Simulation summary

Compound & Symmetry & System & Method & Result \\
\hline
LiBC & I41md & (100) surface & r2SCAN & work function Φ 3.32 eV \\
Y2CrO6 & P-1 & - & r2SCAN & calculated band-gap energy 2.03 eV \\
SnCa2PF3 & P-3m1 & - & r2SCAN & volumetric mass density 3.77 g cm⁻³; energy relative to competing phases 11 meV atom⁻¹; atomization energy per atom 4.85 eV atom⁻¹ \\
BaGeSb2(111) surface & I-42d & - & r2SCAN & E_surf 0.41 J/m2 \\